DFT results

* initially bare NiSi(010), in the setting Pnma, whose b is the shortest axis, after adsorbing 7.1 H per nm², reaction 1/2 H2(g) → H(surface), 1.13 nm² cell: rev-vdW-DF2//r²SCAN+rVV10 (remark: not checked against measurements; a rebuilt layer, which a real surface needn't reach; the starting surface has a lower form) mean energy of reaction for building up this coverage from zero -0.41 eV, interval-averaged reaction energy (coverage from 3.5/nm² to the current coverage) -0.32 eV
* organosilicate glass (SiCOH) with one methyl group to three Si (modelled as Si30C10O55H30), reaction Si-CH3 + H2 → Si-H + CH4 of one molecule with one Si-CH3 bond, at one 1.83 Å bond picked as typical, with the attacked Si bonded to 3 O and 1 C, and the leaving C to 3 H and 1 Si at angles of 109°, 111° and 113° to the bond: rev-vdW-DF2 on r²SCAN+rVV10 geometries (remark: barely checked against measurements; the glass is a bond-switching model; other bonds change too; probably about 0.2 eV too low, to judge by coupled cluster on molecules) E(TS) − E(free molecule) − E(empty glass) 2.94 eV, ΔE‡ relative to the molecule's lowest minimum beside the bond 3.00 eV
* amorphous In-Ga-Zn oxide (In:Ga:Zn = 4:2:3), Ga atom (bonded to 4 O at 1.83 to 1.90 Å) (the lower in coupling of 2 such), defect-free, quenched sample 3: LAK on r²SCAN geometries (remark: such values missed their lab check; a learned potential made the glass; the sign means little, as η is near 1) ⁷¹Ga QCC (C_Q) 8.5 MHz
* pyrite CuS2, r2SCAN lattice parameters and atomic positions: LAK Fermi velocity averaged over the Fermi surface 4.95 ×10⁵ m/s
* InGaZnO4 (amorphous, low density, 5.53 g/cm³), O atom (bonded to 1 Ga and 2 Zn; 3.65 Å from the defect) at an O vacancy holding one H (charge +1; as H on metal; the missing O was bonded to 1 In and 2 Ga; nearest metals Ga at 1.8 Å, Ga at 1.8 Å, In at 2.2 Å, Zn at 3.4 Å and In at 3.4 Å): LAK on r²SCAN geometries (remark: such values missed their lab check; a learned potential made the glass) nuclear quadrupole coupling constant C_Q of ¹⁷O 4.24 MHz
* amorphous SiO2 with 4.1 OH per nm², reaction [C2H3O2]* + Ru(acac)3 → acac* + [C2H3O2]Ru(acac)2 (Ru(acac)3 = tris(acetylacetonato)ruthenium) at a full inhibitor layer of acetic acid (bound by AcOH + OH* → C2H3O2* + H2O; 3.4 per nm²), less one molecule per cell,, 1.45 nm² cell: r²SCAN+rVV10 (remark: not checked against measurements; one patch of a glass that a learned potential made; the slab has a lower form) apparent barrier (transition state vs. separated reactants) 1.04 eV, reaction energy before product desorption, relative to the separated reactants 0.53 eV, reaction energy from the separated reactants to the separated products 1.14 eV
* p(2×2)-O/Ir(111) (0.25 ML, fcc hollow), surface Ir atom (bonded to 9 Ir, and to Si of the adsorbate; 1.2 Å below the adsorbate-free surface's top heavy atom) beside intact adsorbed SiH2, areal coverage of 0.98 per square nanometer: r²SCAN on r²SCAN+rVV10 geometries (remark: at best metastable, as a reacted form is lower; a bond of the surface opens) atoms-in-molecules (AIM) charge on Ir in the ground state -0.57 e, Bader charge of Ir with the core hole (hole charge included) -0.68 e
* [MoO2(O2)2]²⁻(aq) + H2O2(aq) ⇌ [MoO(O2)3]²⁻(aq) + H2O, ligand, in any protonation state: peroxide: PBE0-D3(BJ)/SMD//B3LYP-D4 with 12 explicit outer waters (remark: not checked against measurements, and ωB97M-V/SMD's mean absolute error on binding constants is 1.8 log units) log Keq at 25 °C -0.6